DFT results

ZnCdTe2 (space group #160) / DD-r²SCANH / calculated smallest direct gap: 1.766 eV
Pb3Ca2O8 (space group #12) / HISS+SOC / calculated smallest direct gap: 3.276 eV
cadmoselite (CdSe), at 1 GPa / WC / calculated smallest direct gap: 0.547 eV; vs expt.: CdSe (wurtzite, P63mc) at ambient pressure: band gap = 1.75 eV (298 K)
CaTe (space group #194), at 1.5 GPa, started as NiAs type / HISS / calculated smallest direct gap: 3.221 eV
AuCN (space group #160) / QSGW / calculated smallest direct gap: 6.676 eV
CsCl-type CsH (space group Pm-3m) / TASK / calculated smallest direct gap: 4.636 eV; vs expt.: CsH (Fm-3m): band gap = 4.4 eV (at zero pressure)
Pd3Na2O4 (space group #71), -1% uniaxial strain along [001] / optPBE-vdW / calculated smallest direct gap: 0.307 eV
ZnCaBaTe3 (space group #63), +2.25% shear strain between [001] and [100] / DD-PBE0 / calculated smallest direct gap: 2.456 eV